Calculated properties

When RuRhNi2Cu8 (I4/mmm) is calculated with PET-OMat-S (machine-learned potential), the formation energy is 0.10 eV/atom.
We ran r2SCAN on RbCuF3 (I4/mcm) and found that its formation energy is -2.32 eV/atom.
When the Mo-Co-Al compound MoCo3Al2 (P4/mmm) is calculated with BLYP (remark: doubtful: it includes the strain energy of another functional's geometry), the formation energy is -0.33 eV/atom.
When stannite Cu2HgGeS4 (I-42m) is calculated with SCAN (remark: doubtful: it includes the strain energy of another functional's geometry), the formation energy is -0.37 eV/atom.
We ran vdW-DF3-opt1 on TiSi2C3 (P3m1) (remark: doubtful: it includes the strain energy of another functional's geometry) and found that its formation energy is -0.18 eV/atom.
We ran HSE06 on CaMg3Ti4O12 (calcium magnesium titanium oxide) (Pm) and found that its formation energy is -3.11 eV/atom.
When Al2InGaP3Sb (Amm2) is calculated with HSE06, the formation energy is -0.46 eV/atom.
We ran r2SCAN on In3GaAlSb5 (Imm2) and found that its formation energy is -0.23 eV/atom.
When RbBeF3 (rubidium beryllium fluoride) (P212121) is calculated with r2SCAN+D3(BJ), the formation energy is -3.39 eV/atom.
When ZrPd2O6 (P-31m) is calculated with r2SCAN, the formation energy is -1.50 eV/atom.
We ran PET-OMat-S (machine-learned potential) on GaAl2P2As (I-4m2) and found that its formation energy is -0.50 eV/atom.
We ran HSE06 on the Fe-Ni-Al compound Fe4NiAl5 (P4/mmm) (remark: doubtful: it includes the strain energy of another functional's geometry) and found that its formation energy is -0.09 eV/atom.
When a 2D slab of RhTeBr (C2/m) (1 layer) is calculated with r2SCAN+D3(BJ), the formation energy is -0.54 eV/atom.
When La6CN2 (P-1) is calculated with MACE-MPA-0 (machine-learned potential) (remark: doubtful), the formation energy is -0.70 eV/atom.
We ran PET-OMat-S (machine-learned potential) on Zr2RuOsFe2Sn2 (P-42m) and found that its formation energy is -0.30 eV/atom.
When SrPdSb (strontium palladium antimonide) (P63/mmc) is calculated with r2SCAN, the formation energy is -1.01 eV/atom.
When RbCdBiBr2Cl4 (C2) is calculated with r2SCAN, the formation energy is -1.43 eV/atom.
When the Pt-Ni-Ga compound Pt4Ni4Ga (I4/mmm) is calculated with r2SCAN (remark: doubtful), the formation energy is -0.26 eV/atom.
When the Ca-Ga-Al compound Ca4Ga2Al (R-3m) is calculated with MS0 (remark: doubtful: it includes the strain energy of another functional's geometry), the formation energy is -0.24 eV/atom.
When ZrO (zirconium oxide) (C2/m) is calculated with OFR2 (remark: doubtful: it includes the strain energy of another functional's geometry), the formation energy is -2.61 eV/atom.
When Pb2Cd2S3Te (Cm) is calculated with PET-MAD-S 1.6 (machine-learned potential), the formation energy is -0.63 eV/atom.
We ran r2SCAN on CsRb4I5 (cesium rubidium iodide) (R-3m) and found that its formation energy is -1.86 eV/atom.
When the Co-Ni-Al compound Co4NiAl5 (P4/mmm) is calculated with HSE06 (remark: doubtful: it includes the strain energy of another functional's geometry), the formation energy is -0.49 eV/atom.
We ran PET-OMAD-S+D3(BJ) (machine-learned potential) on ScAgTe2 (scandium silver telluride) (R3m) and found that its formation energy is -0.71 eV/atom.